## Li₃Sb (No. 71)
PET-OMAD-S (machine-learned potential) results
compression modulus: 33 GPa

## Ni₂AuCu (No. 123)
PET-OMat-S (machine-learned potential) results
compression modulus: 174 GPa

## ScHfTi4 (P-6)
PBEsol results
compression modulus: 103 GPa

## La₄Te₂Se₂HF₃ (No. 8)
PBEsol results
compression modulus: 79 GPa

## HfPdCoSi₂ (No. 119)
PBEsol results
compression modulus: 192 GPa

## ordered Cd₀.₁₂₅Hg₀.₅Zn₀.₃₇₅S (No. 160)
PET-OMat-S (machine-learned potential) results
compression modulus: 55 GPa

## HfRuRhGa (No. 216)
HSE06 results
compression modulus: 219 GPa

## Al₈CoPtNi₂ (No. 12)
PBEsol results
compression modulus: 130 GPa

## Zr2WIn (P4/mmm)
HISS results
compression modulus: 138 GPa

## Fr₂PbCl₄ (No. 139)
HISS results
compression modulus: 18 GPa

## Ba₂AgAuAsP (No. 8)
PET-OMat-S (machine-learned potential) results
compression modulus: 52 GPa

## V₂CuAl (No. 139)
PBEsol results
compression modulus: 173 GPa

## ordered La₂YSn₀.₅Si₀.₅C (No. 139)
PET-MAD-S 1.6 (machine-learned potential) results
compression modulus: 72 GPa

## Na₂AgAuF₄ (No. 6)
PET-MAD-S 1.6 (machine-learned potential) results
compression modulus: 65 GPa

## ordered Hf₀.₅Zr₀.₅B₂ (No. 191)
HSE06 results
compression modulus: 257 GPa

## MnCu₅ (No. 65)
MACE-MPA-0 (machine-learned potential) results
compression modulus: 126 GPa